Compound, System, Functional, Remark, Result
GaN–a-La0.8Nb0.2O1.7 interface, -, dielectric-dependent PBE0, a learned potential made the glass, calculated Eg (insulator) 5.427 eV
Mo_Pt at the PtSi(001)/Si(001) interface, 0.84×10¹⁴ cm⁻², DFT-HSE06, an idealized interface; the same calculation in r2SCAN failed its lab check, "energy of the Pt-site substitutional defect in the fourth atomic layer on the PtSi side, relative to the primary interface site 0.00 eV; E(Pt site, bulk PtSi) − E(main interface site) -0.29 eV"